1. orthorhombic HfO₂ (Pca2₁, #29), V_O-mediated S_O diffusion, path: the lowest for long-range travel along one line, charge +2: HSE06 hybrid DFT (remark: not checked against measurements) migration barrier 1.65 eV
2. the gas-phase dissociation ReH2 → ReH + H: B2GP-PLYP-D3(BJ)//ωB97X-D3(BJ) (remark: not checked against measurements; a ground state's spin is unsure) bond dissociation energy at 0 K 2.46 eV
3. reaction ZrH₃(SH)(g) + e⁻ → ZrH₃⁺(g) + SH(g) + 2e⁻: CCSD(T)//ωB97X-D3(BJ) (remark: not checked against measurements) thermochemical threshold energy at 0 K 11.48 eV
4. N–O bond cleavage in adsorbed NO, leaving N* and O*, on CoAl(110) with mixed Al/Co termination: r²SCAN+rVV10//rev-vdW-DF2 (remark: not checked against measurements; the slab's lower magnetic state isn't used) reaction energy (each species adsorbed separately) -2.55 eV